Within r2SCAN, Va_F⁰ in tetragonal CuCaF₄ (space group #140) (supercell size: 24 atoms) (remark: doubtful: the moment doesn't fit the electron count, so bands are partly filled on this k-mesh) is found to have a net spin moment of the cell of 2.318 μB and a largest spin moment on one atom of 0.698 μB.
Va_Cl⁰ (site 6 of 7) in monoclinic Ba₄ICl₇ (space group #6) (supercell size: 24 atoms) was studied in LDA, where its net spin moment of the cell equals 0.989 μB and its largest spin moment on one atom equals 0.040 μB.